Simulation summary

compound; system; theory; remark; E_IS relative to neutral site + H₂S(g) [eV]; E_TS − E(site⁰) − E(H₂S, gas) [eV]; ΔE_FS vs. neutral site + H₂S(g) [eV]
intact Hf-O bond near the interface of m-HfO₂(001) on amorphous SiO₂; 0.3 Å into the monoclinic HfO2 from interface 1, total charge 0, reaction: Hf-O + H2S → Hf-SH + H-O; HSE06; "one path at one site in one model; not checked against measurements"; 0.57; 1.29; 0.74